Simulation summary

According to DFT-PBEsol, AlTi2SmN (space group P4/mmm, #123) (P = 1.5 GPa) has a volume strain εV of -1.219 %.

At the MACE-MPA-0 (machine-learned potential) level, Sc3O (space group P6_322, #182) shows a volume of 17.8 Å³ per atom.

At the DFT (LDA) level, PbBeNa2P2 (space group P3m1, #156) ((0001) in-plane biaxial strain of -2%) shows a strain energy per atom of 7.703 meV atom⁻¹ and a ⟨σ∥⟩ (tension positive) of -3.070 GPa.

According to DFT-HSE06, Pd2PtMg (space group P4/mmm, #123) has an E_f of -0.62 eV/atom.

According to DFT-r2SCAN, CsScSe2O8 (space group P-3m1, #164) has a median of the energy distribution of optical transitions of 10.47 eV.

At the rVV10 level, C4F4S3 (space group P-1, #2) shows a min. optical phonon freq. at Γ (imag. as negative) of 36.59 cm-1.

According to DFT-r2SCAN, NbHf3N (space group Pm-3m, #221) has a density of electronic states g(E) within roughly 0.2 eV on either side of the Fermi level of 0.511 states/eV per atom.

According to r2SCAN+D3(BJ), C2H5F6N2As (space group P2_1/c, #14) has an average nearest-neighbor distance at the 6-coordinate As site of 1.740 Å.

At the DFT-r2SCAN level, InSc2CSn (space group P4/mmm, #123) (at the lattice parameters of AgSc2CSn) shows a computed band gap Eg of 0.00 eV.

According to Stillinger-Weber (force field), hexagonal zinc(II) sulfide ((11-20) in-plane biaxial strain of +3%) has a min. optical phonon freq. at Γ (imag. as negative) of 89.61 cm-1.

At the LAK level, Ga2In4P3As3 (space group P-4m2, #115) (remark: doubtful: it includes the strain energy of another functional's geometry) shows an E_f of -0.44 eV/atom.

According to DFT-r2SCAN, InCuLa (space group P6_3/mmc, #194) (remark: doubtful: the cell's symmetry or starting geometry may have kept it from a lower structure) has a volume of 24.8 Å³ per atom.

At the TASK level, TaSrNO2 (space group Pmc2_1, #26) shows a median of the energy distribution of optical transitions of 7.566 eV.

At the PBE0 level, ordered Cd0.25Hg0.75Se (space group R3m, #160) shows a computed lowest direct band-gap energy E_dir of 0.526 eV.

According to vdW-DF2, Y2Pt (space group Pnma) (remark: doubtful: it includes the strain energy of another functional's geometry) has an E_f of -1.02 eV/atom.

According to MACE-MPA-0 (machine-learned potential), ZrCaPI (space group R3m, #160) has a B0 of 43 GPa.